DFT results

We ran optB88-vdW//rev-vdW-DF2 on SiH(CH₃)₃* dissociation to Si(CH₃)₃* + H* on O/Ru(0001) with 9.8 O atoms/nm² (simulation cell of 1.02 nm² in the surface plane) (remark: the same calculation in rev-vdW-DF2 missed its lab check on clean surfaces' barriers; the clean surface's value is doubtful; it binds differently on the clean surface) and found that its ΔE_a,app (covered − clean), with gas-phase reference states is -0.71 eV.

When the reaction N2O* → NO* + N* on Rh(111) precovered with 1.9 (MeCp) per nm² (1.57 nm² cell) is calculated with r²SCAN+rVV10//rev-vdW-DF2 (remark: the same calculation in rev-vdW-DF2 missed its lab check on clean surfaces' barriers; the slab's lower magnetic state isn't used; the clean surface's cell may differ in width), the ΔE_a,app (covered − clean), with gas-phase reference states is -0.06 eV.